Calculated properties

Sn2GeSiO8 (space group Pmmm), +3% shear strain between [010] and [100] by DFT (PBEsol) → hole mass (harmonic mean over directions) 1.641 m_e, energy relative to the unstrained cell 3.848 meV/atom, shear stress 3.925 GPa
Cu2InGaO4 (space group C2/m) by DFT (r2SCAN) (remark: doubtful) → hole mass (harmonic mean over directions) 2.934 m_e
CaTiO₃ (space group P4mm, tetragonal), at the lattice parameters of PbTiO₃ by r²SCAN+SOC (remark: doubtful) → hole mass (harmonic mean over directions) 1.482 m_e
WMoS₃Se (space group P3m1, trigonal), +1% equibiaxial strain in (0001) by rev-vdW-DF2 → hole mass (harmonic mean over directions) 0.664 m_e
Al2BN3 (space group P3m1) by mBJ → hole mass (harmonic mean over directions) 0.867 m_e
LiBiSe₂ (space group R3̄m, rhombohedral) by DFT (r2SCAN) → hole mass (harmonic mean over directions) 1.112 m_e, melting point 1069 K
SnSi6C7 (space group R3m), +2% biaxial strain in the (11-20) plane, other dimensions held by DFT (PBE) → hole mass (harmonic mean over directions) 0.594 m_e, energy relative to the unstrained cell 13.68 meV/atom, mean in-plane stress, positive in tension 9.408 GPa
Y₃In₅N₈ (space group Cmm2, orthorhombic) by DFT-LDA (remark: doubtful) → hole mass (harmonic mean over directions) 0.519 m_e
rhombohedral Al₄C₃ by DFT (PBEsol) → hole mass (harmonic mean over directions) 0.710 m_e
Sn₂GeSi₃N₈ (space group Pm, monoclinic), ε_[001] = -1.2%, uniaxial by DFT (r2SCAN) (remark: doubtful) → hole mass (harmonic mean over directions) 2.178 m_e
Na2GeO3 (space group Cmc21) by WC → hole mass (harmonic mean over directions) 3.266 m_e
Sc₄InN₅ (space group C2/m, monoclinic) by DFT (r2SCAN) → hole mass (harmonic mean over directions) 0.541 m_e